DFT results

PBEsol gives Mg3PdGa2Al3 (space group P-62m, no. 189) a lattice constant a of 6.858 Å, a lattice constant c of 3.901 Å, a density of 4.178 g/cm³ and a mean distance to the nearest neighbour of 2.646 Å.
GLLB-SC predicts that chalcopyrite ZnSiP2 has an electron effective mass of 0.38 electron masses. When ZnSiP2 (I-42d) is measured, the electron mass is 0.4 m_e (single crystal).
PBEsol predicts that Pd4AuCuSn2 (space group Pmmm) (-3% biaxial strain in the (001) plane) (remark: without LO-TO splitting) has a highest zone-center phonon of 225 cm⁻¹.
HISS predicts that C2Cl4N3As (space group Cmcm, no. 63) has a calculated band gap of 4.82 eV.
PBEsol gives Mn5Si2 (space group C2/m, no. 12) a formation energy of -0.37 eV per atom.
BEEF-vdW predicts that Zr2S2SeTe (space group P21/m, no. 11) has a reflectance at 589 nm of 42.86 %, a refractive index at 589 nm of 2.708, an extinction coefficient at 589 nm of 2.282, a refractive index at 193 nm of 1.515 and an extinction coefficient at 193 nm of 1.802.
HSE06 gives Ga5NAs3Bi (space group R3m, no. 160) a calculated band gap of 0.00 eV.
HSE06 gives rhombohedral BiFeO3 (sheared by +1.8% between the [1-100] and [11-20] axes) a calculated band gap of 3.50 eV.